DFT results

| Compound | Symmetry | Case | Functional | Remark | Result |
|---|---|---|---|---|---|
| SrPtAl3 | Fmm2 | - | DFT (r2SCAN) | - | Debye temperature (elastic) 320.9 K |
| Ti3GaC | Pm-3m | neutral vacant Ga site (VGa), 40-atom cell, μi = μi(pure element) | r²SCAN+SOC | - | formation energy E_f 4.0 eV |
| Ti2IrCo2PtAl2 | P-4m2 | - | DFT (PBEsol) | - | unit-cell parameter a 4.218 Å; length of lattice vector c 6.026 Å |
| AgCu2Cl4 | P-42m | Hg replacing Cu (HgCu), 1-in-8 replacement | DFT (PBEsol) | doubtful | M_tot per cell 1.852 Bohr magnetons |
| SnS | P212121 | (010) surface, 14.8-Å-thick slab | DFT (r2SCAN) | - | surface energy per unit area 0.3 J m-2 |
| In2SSe2 | C2/m | sheet, 1 ML | r²SCAN+rVV10 | - | directionally averaged hole effective mass (harmonic mean) 0.363 m₀ |
| ScHf5C6 | C2/m | (010) surface, 14.7-Å-thick slab | EV93 | - | WF 3.3 eV |
| Hf4Pt2NiPdGe4 | Cm | - | DFT (PBEsol) | - | directionally averaged hole effective mass (harmonic mean) 0.453 m₀; enthalpy of mixing ΔH_mix from the R3m end members Hf2PtNiGe2 and Hf2PtPdGe2 1.677 meV/atom |
| CsRb3Cd2Sn2Te8 | P222 | - | DFT (LDA) | - | directionally averaged hole effective mass (harmonic mean) 0.542 m₀ |
| Rb2PdF3Cl | Amm2 | - | DFT (PBEsol) | without LO-TO splitting | highest optical phonon frequency at Γ 511 cm-1 |
| HfIr8 | I4/mmm | (100) surface, 8.2-Å-thick slab | DFT (r2SCAN) | - | average nearest-neighbor distance 2.638 Å; slab thickness between the outermost nuclei 6.711 Å; min. internuclear distance 2.563 Å |
| Ti2W3N5 | P-6m2 | B replacing N (BN) (site 2 of 3), 1-in-20 replacement | DFT (r2SCAN) | - | unit-cell parameter a 2.873 Å; length of lattice vector c 14.04 Å; mean distance between the dopant and its 6 nearest neighbours 2.182 Å; ΔV_atom/V_atom 0.802 % |